Calculated properties

Formula & Case & Functional & Remark & ⁶⁷Zn quadrupolar coupling constant C_Q [MHz] \\
\hline
a-InGaZnO4 (low density, 5.24 g/cc) & Zn atom (bonded to 4 O; 3.34 Å from the defect) at an O vacancy (charge 0; the missing O was bonded to 2 In and 2 Zn; nearest metals In at 1.5 Å, Zn at 2.3 Å, In at 2.3 Å, Zn at 3.3 Å and Ga at 3.4 Å) & LAK on r²SCAN geometries & such values missed their lab check; a learned potential made the glass; the sign means little, as η is near 1 & -29.2 \\